Simulation summary

Q: What does r2SCAN meta-GGA give for K3Mn(CO3)As (P21)?
A: The largest atomic moment is 4.10 μB, the magnetisation is 0.00 T and the lead of parallel spins over the best other order is -369 meV per magnetic atom.

Q: What does DFT (PBE) give for Li2FeO4 (I-42d, tetragonal)?
A: The largest atomic moment is 1.13 μB, the magnetisation is 0.00 T and the lead of parallel spins over the best other order is -37 meV per magnetic atom.

Task: estimate the r2SCAN meta-GGA result for RbCuMnF6 (P-1, triclinic) (remark: the magnetic order is undecided).
Answer: largest atomic moment 3.23 μB, magnetisation 0.00 T and lead of parallel spins over the best other order -18 meV per magnetic atom

Q: What does DFT (PBE) give for Ho2Tl (P63/mmc, hexagonal) (remark: 4f moments left out)?
A: The largest atomic moment is 0.15 μB, the magnetisation is 0.06 T, the size of the spin polarisation at Fermi level is 36 % and the lead of parallel spins over the best other order is 2 meV per magnetic atom.

Q: What does r²SCAN+U give for SrMn4O8 (I4/m, tetragonal) (remark: the magnetic order is undecided)?
A: The largest atomic moment is 3.06 μB, the magnetisation is 1.17 T, the size of the spin polarisation at Fermi level is 100 % and the lead of parallel spins over the best other order is 1 meV per magnetic atom.

Q: What does r2SCAN meta-GGA give for RbFe2SeS2 (Cmcm)?
A: The largest atomic moment is 3.12 μB, the magnetisation is 0.00 T and the lead of parallel spins over the best other order is -494 meV per magnetic atom.

Q: What does r2SCAN meta-GGA give for FeGaO(PO4) (C2/m, monoclinic)?
A: The largest atomic moment is 3.28 μB, the magnetisation is 0.00 T and the lead of parallel spins over the best other order is -33.1 meV per magnetic atom.

Task: estimate the r²SCAN+rVV10 result for Rb2MgCrCl6 (Cmmm, orthorhombic) (remark: the magnetic order is undecided).
Answer: largest atomic moment 3.43 μB, magnetisation 0.19 T, size of the spin polarisation at Fermi level 100 % and lead of parallel spins over the best other order 2.4 meV per magnetic atom

Task: estimate the r2SCAN meta-GGA result for V5Al2B4 (Immm, orthorhombic).
Answer: largest atomic moment 2.19 μB, magnetisation 0.00 T, size of the spin polarisation at Fermi level 0.0 % and lead of parallel spins over the best other order -101.1 meV per magnetic atom

Q: What does r²SCAN+U give for Cs2NiPdF6 (P4/mmm, tetragonal)?
A: The largest atomic moment is 1.74 μB, the magnetisation is 0.00 T and the lead of parallel spins over the best other order is -203 meV per magnetic atom.

Task: estimate the DFT (PBEsol) result for NaCo2O4 (P21/m, monoclinic) (remark: the magnetic order is undecided).
Answer: largest atomic moment 0.40 μB, magnetisation 0.00 T, size of the spin polarisation at Fermi level 0.0 % and lead of parallel spins over the best other order -1 meV per magnetic atom
In experiments on Na0.5CoO2 (alloy, Pmmn), the ordered moment is 0.34 μB (for Co, Co1 site (larger moment), low temperature, neutron diffraction).

Q: What does r2SCAN meta-GGA give for SnReF6 (R-3)?
A: The largest atomic moment is 1.47 μB, the magnetisation is 0.00 T and the lead of parallel spins over the best other order is -1 meV per magnetic atom.